Calculated properties

Crystal	Symmetry	System	Functional	Result
SrB2MnO6	R-3	-	PBEsol	theoretical widest DOS gap near the Fermi level E_F 1.736 eV; theoretical ε(lowest unoccupied) − ε(highest occupied) 1.736 eV
mullite-type Bi2Al4O9	-	H dopant on an O site (site 3 of 4), 1 of 18 replaced	HSE06	theoretical widest DOS gap near the Fermi level E_F 3.496 eV; theoretical ε(lowest unoccupied) − ε(highest occupied) 0.000 eV
KMgCuS2	P2/c	-	RS-DDH	theoretical widest DOS gap near the Fermi level E_F 4.451 eV; theoretical ε(lowest unoccupied) − ε(highest occupied) 4.451 eV
strontium scandate	No. 227	Hg dopant on a Sc site, 1 of 8 replaced	HSE06	theoretical widest DOS gap near the Fermi level E_F 2.243 eV; theoretical ε(lowest unoccupied) − ε(highest occupied) 1.196 eV; net spin magnetization integrated over the cell 1 μ_B; maximum local spin moment 0.222 μ_B